DFT results

We ran DFT-PBEsol on tetragonal AlGa3In4Se8 [P-42m, #111] and found that its near-Fermi-level density of states (DOS, window half-width ≈ 0.4 eV) is 0.123 states/eV per atom.
When Bi2Sn3As6 [Cm] is calculated with DFT-PBEsol, the near-Fermi-level density of states (DOS, window half-width ≈ 0.4 eV) is 0.297 states/eV per atom.
When a neutral N interstitial in tetragonal Ta2Ge [I4/mcm, #140] (24-atom host supercell) is calculated with r²SCAN+SOC, the near-Fermi-level density of states (DOS, window half-width ≈ 0.4 eV) is 0.484 states/eV per atom.
When orthorhombic CuLiPd2Sr4As4 [Imm2, #44] is calculated with DFT-PBEsol, the near-Fermi-level density of states (DOS, window half-width ≈ 0.4 eV) is 0.398 states/eV per atom and the mixing energy relative to Sr2PdCuAs2 and Sr2PdLiAs2 in the P-6m2 structure is 2.407 meV atom⁻¹.